DFT results

formula	space group	case	theory	remark	result
La4SnSb2	I-42d	-	BEEF-vdW	-	density of electronic states g(E) within roughly 0.4 eV on either side of the Fermi level 0.953 states/eV per atom
4Ha-niobium diselenide	-	-	r2SCAN+SOC	-	density of electronic states g(E) within roughly 0.4 eV on either side of the Fermi level 0.719 states/eV per atom
Fe3As	No. 223	neutral missing Fe atom, 32-atom cell	r2SCAN+rVV10	-	density of electronic states g(E) within roughly 0.4 eV on either side of the Fermi level 0.566 states/eV per atom; spin polarization near the Fermi level -37.19 %; total magnetic moment per cell 60.65 μ_B; highest spin magnetic moment among all atomic sites 2.843 μ_B
antiperovskite Ti3TlC	-	-	PBEsol	-	density of electronic states g(E) within roughly 0.4 eV on either side of the Fermi level 0.764 states/eV per atom; G_H 91.86 GPa; VRH-averaged elastic modulus E 231.4 GPa; C11 309.7 GPa; C12 85.53 GPa; C44 80.40 GPa
HfAgZn14	No. 38	neutral Ag-on-Zn antisite (next to 11 Zn), 32-atom cell	mTASK	-	density of electronic states g(E) within roughly 0.4 eV on either side of the Fermi level 0.252 states/eV per atom
Zr3GeN2	No. 194	-	PBEsol	-	density of electronic states g(E) within roughly 0.4 eV on either side of the Fermi level 0.340 states/eV per atom
NbPt12Al3	No. 123	Si substituting for Al (site 2 of 2), 1 in 6	r2SCAN+SOC	-	density of electronic states g(E) within roughly 0.4 eV on either side of the Fermi level 0.434 states/eV per atom
Mg4IrRhSn2	No. 187	Ni substituting for Rh, 1 in 4	r2SCAN+rVV10	-	density of electronic states g(E) within roughly 0.4 eV on either side of the Fermi level 0.314 states/eV per atom
Pd3In	Pm-3m	Fe substituting for In, 1 in 8	HISS	-	density of electronic states g(E) within roughly 0.4 eV on either side of the Fermi level 0.440 states/eV per atom; spin polarization near the Fermi level -10.48 %; total magnetic moment per cell 4.075 μ_B; highest spin magnetic moment among all atomic sites 3.974 μ_B
Si8CGe7	No. 8	Sb substituting for Si (site 6 of 6), 1 in 24	PBEsol	-	density of electronic states g(E) within roughly 0.4 eV on either side of the Fermi level 0.133 states/eV per atom
HfTiSi4	No. 51	-	optB88-vdW	-	density of electronic states g(E) within roughly 0.4 eV on either side of the Fermi level 0.272 states/eV per atom
ZnPbTi4N2	No. 187	O substituting for N, 12.5% O	LDA	-	density of electronic states g(E) within roughly 0.4 eV on either side of the Fermi level 0.567 states/eV per atom
Ba2Zn2GeSn	No. 187	-	BLYP	-	density of electronic states g(E) within roughly 0.4 eV on either side of the Fermi level 0.287 states/eV per atom
Ca4RhPd3	No. 123	neutral missing Pd atom (site 1 of 3), 32-atom cell	HSEsol	-	density of electronic states g(E) within roughly 0.4 eV on either side of the Fermi level 0.291 states/eV per atom
Ti6GaSn2	No. 157	neutral missing Sn atom, 27-atom cell	SCAN+rVV10	-	density of electronic states g(E) within roughly 0.4 eV on either side of the Fermi level 1.062 states/eV per atom
Ca2Ni3P4	No. 115	neutral missing P atom (3-fold site), 36-atom cell	HSE06	-	density of electronic states g(E) within roughly 0.4 eV on either side of the Fermi level 0.363 states/eV per atom
Rb2CoO3	Cmce	-	WC	not the ground state	density of electronic states g(E) within roughly 0.4 eV on either side of the Fermi level 0.619 states/eV per atom; spin polarization near the Fermi level -34.46 %; highest spin magnetic moment among all atomic sites 1.021 μ_B
Zr5AlC2	No. 187	neutral missing Al atom, 32-atom cell	vdW-DF2	-	density of electronic states g(E) within roughly 0.4 eV on either side of the Fermi level 0.672 states/eV per atom
Pd2MgAl	No. 123	-	HSE06	-	density of electronic states g(E) within roughly 0.4 eV on either side of the Fermi level 0.302 states/eV per atom
Sc4PtAu2Zn	No. 166	Ni substituting for Pt, 1 in 4	PBEsol	-	density of electronic states g(E) within roughly 0.4 eV on either side of the Fermi level 0.750 states/eV per atom
BaCaZn	No. 129	Cu substituting for Zn, 1 in 8	HSE06	-	density of electronic states g(E) within roughly 0.4 eV on either side of the Fermi level 0.818 states/eV per atom
L12 NbRu3	No. 221	Gd substituting for Nb, 1 in 8	HISS	-	density of electronic states g(E) within roughly 0.4 eV on either side of the Fermi level 0.609 states/eV per atom; spin polarization near the Fermi level 4.23 %; total magnetic moment per cell 1.801 μ_B; highest spin magnetic moment among all atomic sites 7.100 μ_B
L21 NbCo2Ga	-	-	SCAN	-	density of electronic states g(E) within roughly 0.4 eV on either side of the Fermi level 0.294 states/eV per atom; spin polarization near the Fermi level 52.30 %; highest spin magnetic moment among all atomic sites 1.193 μ_B
Ag2Cu3Al8	Cmmm	neutral Ag-on-Cu antisite (14-fold site), 26-atom cell	LDA	-	density of electronic states g(E) within roughly 0.4 eV on either side of the Fermi level 0.264 states/eV per atom